Calculated properties

Q: What does r²SCAN give for PtIn₃Ga₃Ge₂ (space group #189)?
A: The calculated energy gap including spin-orbit interaction is 0.00 eV.

Task: estimate the r²SCAN result for Ti3Al2Sn (space group Cmmm).
Answer: calculated energy gap including spin-orbit interaction 0.00 eV

Q: What does r²SCAN give for MgHfZn₁₁ (space group #12)?
A: The calculated energy gap including spin-orbit interaction is 0.00 eV.

Task: estimate the HSE06 result for Ni₂SbSe₂ (space group #194).
Answer: calculated energy gap including spin-orbit interaction 0.00 eV

Q: What does r²SCAN give for Mg₅Au₄Zn₂ (space group #12)?
A: The calculated energy gap including spin-orbit interaction is 0.00 eV.

Q: What does r²SCAN give for Sr₆Au₅As (space group #71)?
A: The calculated energy gap including spin-orbit interaction is 0.00 eV.

Task: estimate the r²SCAN result for Y₃Cu₂Sn₄ (space group #12).
Answer: calculated energy gap including spin-orbit interaction 0.00 eV

Q: What does HSE06 give for Pd₃Sn₂S₂ (space group #199)?
A: The calculated energy gap including spin-orbit interaction is 0.00 eV.